Crystal; Space group; System; Functional; Remark; Result
rocksalt PbTe; -; neutral V_Te, 32-atom cell, Te-rich; DFT-PBE; doubtful; E_f 2.13 eV
ordered Sn0.5Ge0.5S2; I4_1/a, no. 88; atomically thin sheet, 3 layers; rev-vdW-DF2; doubtful; mh* (harmonic average over directions) 0.881 m₀
Zr3C2N (10-10); P-31m, no. 162; 4.9 Å film; DFT-PBEsol; -; "mean nearest-neighbour (NN) spacing 2.130 Å; z_max − z_min of the slab's atomic positions 3.138 Å; closest atom–atom distance 2.057 Å"
ordered Al0.75In0.25P0.25As0.75; Amm2, no. 38; neutral V_As (next to 3 Al and 1 In), 32-atom cell; DFT-PBEsol; -; "mean outward displacement of first-shell atoms from the defect site -0.228 Å; maximum host-atom displacement 0.826 Å"
ordered In0.5Al0.5P; P-4m2, no. 115; Ga_Al, 1 in 8; DFT-PBE; -; "unit cell dimension a 4.044 Å; length of lattice vector c 5.739 Å; mean dopant-site bond length (CN = 4) 2.413 Å; volume change per atom 0.056 %"
ordered Sc0.5Al0.5N; C2/m, no. 12; S_N (next to 3 Al and 3 Sc), 1 in 24; SevenNet-0+D3(BJ) (machine-learned potential); -; energy of substitution 1.27 eV
Li5NCl2; R-3m; (11-20) surface, 5.4 Å film; DFT-r2SCAN; -; electron affinity 1.24 eV
GeBi2Se4; R3m, no. 160; atomically thin sheet, 2 layers; r²SCAN+rVV10; -; cleavage energy 0.36 J/m^2
IrPd2; P-3m1, no. 164; Co_Ir, 1 in 9; DFT-PBE; -; energy of substitution -0.02 eV
CaLa2S4; I-42d, no. 122; Na_Ca, 1 in 4; DFT-r2SCAN; -; "unit cell dimension a 8.660 Å; length of lattice vector c 8.786 Å; mean dopant-site bond length (CN = 8) 3.070 Å; volume change per atom -0.089 %"
ordered PtPdGe0.5Si1.5; Pm, no. 6; Ga_Si (site 2 of 3), 8.33% Ga; r²SCAN+rVV10; -; N(E) within ~0.4 eV of EF 0.245 states/eV per atom
orthorhombic SrHfO3 (100); Pnma, no. 62; 11.6 Å film; r²SCAN+D3(BJ)-ATM; -; ionization potential (IP) 6.08 eV
Ge2BiSbTe5; Cm; (010) surface, 6.1 Å film; DFT-r2SCAN; -; electron affinity 3.65 eV
GeSe2 (110); I-42d, no. 122; 6.4 Å film; PET-OMAD-S (machine-learned potential); -; surface energy 0.48 J/m^2
ordered Sc0.5In0.5N; I4_1/amd, no. 141; Cd_In, 25% Cd; PW91; -; "calculated largest gap near EF 0.894 eV; calculated HOMO-LUMO energy gap ΔEHL 0.000 eV"
Pt; -; (111) thin film, about 12 Å thick; DFT-PBE; -; work function φ 5.70 eV